Simulation summary

Compound & Space group & Case & Method & Remark & Cleavage energy [J/m²] \\
\hline
GaAlO$_{3}$ & R3m, rhombohedral & 2D sheet, layer number N = 1 & SevenNet-0+D3(BJ) (machine-learned potential) & - & 0.8 \\
CuSn$_{3}$O$_{4}$ & I4mm, tetragonal & 2D sheet, layer count 2 & rev-vdW-DF2 & - & 0.3 \\
PtS$_{2}$ & P$\bar{3}$m1, trigonal & 2D sheet, layer number N = 1 & PW91 & doubtful: it includes the strain energy of another functional's geometry & -0.2 \\
Sb$_{2}$Te$_{3}$ & R$\bar{3}$m, rhombohedral & 2D sheet, layer count 2 & PET-OMAD-S+D3(BJ) (machine-learned potential) & - & 0.8 \\
3R-MoSe$_{2}$ & R3m, rhombohedral & 2D sheet, layer count 2 & PET-OMat-S+D3(BJ) (machine-learned potential) & - & 0.6 \\
Sb$_{2}$S$_{3}$ & R$\bar{3}$m, rhombohedral & 2D sheet, layer number N = 1 & PET-OMat-S+D3(BJ) (machine-learned potential) & - & 0.3 \\
α-SnSe & Pnma, orthorhombic & 2D sheet, layer count 3 & rev-vdW-DF2 & doubtful & 0.5 \\
TaTi$_{2}$Se$_{6}$ & C2/m, monoclinic & 2D sheet, layer number N = 1 & rVV10 & - & 0.4 \\
WMoTe$_{4}$ & Cm, monoclinic & 2D sheet, layer count 2 & PBE+D3(BJ) & - & 0.6 \\
Ge2SSe & P21/m & sheet, 2 layers & rev-vdW-DF2 & doubtful & 0.5 \\
BiSbSTe$_{2}$ & C2/m, monoclinic & 2D sheet, layer number N = 1 & PBE+D3(BJ) & - & 0.4 \\
BiSbI$_{6}$ & R3, rhombohedral & 2D sheet, layer count 2 & MACE-MPA-0+D3(BJ) (machine-learned potential) & - & 0.2 \\
Hf$_{2}$TiSnS$_{8}$ & Cm, monoclinic & 2D sheet, layer count 2 & PBE+D3(BJ) & - & 0.4 \\
GaS & R3m, rhombohedral & 2D sheet, layer count 3 & PET-MAD-S 1.6+D3(BJ) (machine-learned potential) & - & 0.3 \\
PbZnSe$_{2}$ & R3m, rhombohedral & 2D sheet, layer count 2 & PET-MAD-S 1.6+D3(BJ) (machine-learned potential) & - & 0.3 \\
BiSbTe$_{3}$ & R3m, rhombohedral & 2D sheet, layer number N = 1 & PBE+D3(BJ) & - & 0.5 \\
HfZrS$_{3}$Se & Cm, monoclinic & 2D sheet, layer number N = 1 & PET-OMat-S+D3(BJ) (machine-learned potential) & - & 0.4 \\
2H-NbSe$_{2}$ & - & 2D sheet, layer count 3 & LDA & - & 0.4 \\
WSSe & P$\bar{3}$m1, trigonal & 2D sheet, layer count 3 & LDA & doubtful: it includes the strain energy of another functional's geometry & 0.3 \\
WMoS4 & C2/m & sheet, 2 layers & PBE+D3(BJ) & - & 0.6 \\
HfZr2SnS8 & Cm & sheet, 2 layers & PBE+D3(BJ) & - & 0.4 \\
Hf$_{2}$SSe$_{2}$Te & Pm, monoclinic & 2D sheet, layer number N = 1 & PBE+D3(BJ) & - & 0.4 \\
InSb3Te6 & Cm & sheet, 1 layer & LDA & - & 0.4 \\
InGaSe2 & P-3m1 & sheet, 2 layers & PBE+D3(BJ) & - & 0.3 \\